compound; space group; system; functional; remark; result
SiHOH(a) → OH(a) + SiH(a) at the Si-terminated MoSi2(112) surface, tetragonal polymorph; -; -; rev-vdW-DF2; "not checked against measurements; the surface itself rearranges"; reaction energy with each species adsorbed separately -0.31 eV
SiC (silicon carbide); P6_3mc; 1/3[-12-10](10-10) slip, d = 1.78 Å between the atomic planes on either side of the cut; DFT-r2SCAN; not checked against measurements; "unstable stacking energy, atoms relaxed only perpendicular to the fault plane 4264 mJ/m²; fraction of the full slip at which the generalized stacking fault energy peaks, relaxed only along the normal 0.5; maximum restoring stress, relaxation along the plane normal only 45.34 GPa"